Within r2SCAN, the Ti site occupied by La in a stack of amorphous HfO2 between two TiN(001) contacts (0.7 Å from the outermost atomic plane of the electrode at interface 1, coordinated by 5 N and 1 O, 8.6×10¹³ cm⁻²) (remark: one site in one model) is found to have a minimum bond length at the La atom (La–O bond) of 2.240 Å and a lanthanum Bader charge of 1.90 e.